Simulation summary

| formula | symmetry | system | functional | mean atomic volume [A^3/atom] |
|---|---|---|---|---|
| YCdRbBr5Cl | P1 | -1% [001] uniaxial strain | MACE-MPA-0 (machine-learned potential) | 39.7 |
| CoTiSi | P6_3mc | - | HSEsol | 12.6 |